With LDA, we obtain for Ni substituting for Co in Ru2CoCu2Al5 (space group P4mm) (1 in 4) (remark: doubtful) an electronic DOS in a window of about ±0.4 eV centered on the Fermi energy of 0.427 states/eV per atom and a cell spin magnetic moment of 0.079 μ_B.
Calculations on a niobium dopant on a hafnium site (NbHf) (6-fold site) in Ti2Ni-type Hf2Rh (1 in every 16 substituted) with r2SCAN+SOC yield an electronic DOS in a window of about ±0.4 eV centered on the Fermi energy of 0.840 states/eV per atom.